Computed values

| Compound | Method | Remark | Work of separation [J m⁻²] |
|---|---|---|---|
| Fm-3m Au(111) on Pnma SrZnO2(001) | r2SCAN+rVV10 | this method failed a lab check: work of separation | 1.12 |